Calculated properties

Calculations on CaLaSe2 (P4/mmm, no. 123) with revTPSS yield a mean density of states in a window of roughly ±0.2 eV centred on EF of 0.330 states/eV per atom and an average electron speed at the Fermi level of 7.120 10⁵ m/s.
Calculations on CoNiAl2 (P4/mmm, no. 123) (on the lattice of CoNiZn2) with OFR2 yield a mean density of states in a window of roughly ±0.2 eV centred on EF of 0.325 states/eV per atom, an average electron speed at the Fermi level of 6.172 10⁵ m/s, a spin polarization near the Fermi level of 19.95 % and a maximum spin magnetic moment on a single atom of 0.767 μB.
With LDA, we obtain for V5Cu (Cmmm) a mean density of states in a window of roughly ±0.2 eV centred on EF of 1.190 states/eV per atom.
Calculations on hexagonal close-packed aluminum (+1.2% shear strain between [1-100] and [0001]) with LDA yield a mean density of states in a window of roughly ±0.2 eV centred on EF of 0.406 states/eV per atom, an average electron speed at the Fermi level of 14.93 10⁵ m/s, an E_strain of 0.468 meV/atom and a τ of 0.543 GPa.
Calculations on Nb7Cu (P4/mmm, no. 123) with optB88-vdW (remark: doubtful: the average over energy may be far from the value at the Fermi level itself, and can even change the other way) yield a mean density of states in a window of roughly ±0.2 eV centred on EF of 1.038 states/eV per atom.
Calculations on YIn2Al (P4/mmm, no. 123) with vdW-DF2 (remark: doubtful) yield a mean density of states in a window of roughly ±0.2 eV centred on EF of 0.465 states/eV per atom and an average electron speed at the Fermi level of 6.925 10⁵ m/s.
With r2SCAN+SOC, we obtain for LaCaSi4 (I-4m2, no. 119) (on the lattice of SrCaSi4) a mean density of states in a window of roughly ±0.2 eV centred on EF of 0.346 states/eV per atom.
With optB88-vdW, we obtain for HfPdAgSi2 (I-4m2, no. 119) (on the lattice of HfPdCuSi2) a mean density of states in a window of roughly ±0.2 eV centred on EF of 0.283 states/eV per atom.
With HSE03, we obtain for WMo3 (Immm, no. 71) (on the lattice of TiMo3) a mean density of states in a window of roughly ±0.2 eV centred on EF of 0.452 states/eV per atom and an average electron speed at the Fermi level of 7.911 10⁵ m/s.
Calculations on Ga3In2Bi5 (I-4m2, no. 119) with optB88-vdW yield a mean density of states in a window of roughly ±0.2 eV centred on EF of 0.163 states/eV per atom.
With SCAN+rVV10, we obtain for Mg2NiAu (Fm-3m, no. 225) (on the lattice of Mg2NiCu) a mean density of states in a window of roughly ±0.2 eV centred on EF of 0.395 states/eV per atom, an average electron speed at the Fermi level of 8.440 10⁵ m/s and a maximum spin magnetic moment on a single atom of 0.000 μB.
With HSE06, we obtain for D022 vanadium trialuminide (I4/mmm, no. 139) a mean density of states in a window of roughly ±0.2 eV centred on EF of 0.141 states/eV per atom.
With N12, we obtain for CaRh3InGe (P-6m2, no. 187) a mean density of states in a window of roughly ±0.2 eV centred on EF of 0.566 states/eV per atom.
Calculations on WNi2Au (P4/mmm, no. 123) (on the lattice of WNi2Cu) with r2SCAN+rVV10 yield a mean density of states in a window of roughly ±0.2 eV centred on EF of 0.503 states/eV per atom, an average electron speed at the Fermi level of 4.979 10⁵ m/s, a polarization-averaged intraband plasma energy of 6.249 eV, an intraband plasma frequency ωp (E ∥ ab) of 6.547 eV, an unscreened plasma frequency along c of 5.604 eV and a direction-averaged resistivity scaling figure of merit (ρ0λ) of 8.077 10⁻¹⁶ Ω m².
Calculations on Nb6SbAl (Pm-3, no. 200) with r2SCAN yield a mean density of states in a window of roughly ±0.2 eV centred on EF of 1.291 states/eV per atom.
Calculations on Zr3S4Te2 (P3m1, no. 156) (-3% biaxial strain in the (0001) plane, other dimensions held) with HSE12s yield a mean density of states in a window of roughly ±0.2 eV centred on EF of 0.217 states/eV per atom.